Simulation summary

With HSE, we obtain for a Zr(i) center in monoclinic ZrO2 (charge -1, spin 1/2, about C1 symmetry, nucleus: Zr with 7 O at 2.14 to 2.31 Å and 1 Zr at 2.67 Å, with the most spin) (remark: hardly checked against measurements for such a metal; much of the isotropic part may be the PAW potential's error; the isotropic part is numerically unsure by about 3 MHz; the orbital term is left out, and may be large; the isotropic part lacks core polarization) an isotropic ⁹¹Zr hyperfine coupling a of -8.77 MHz.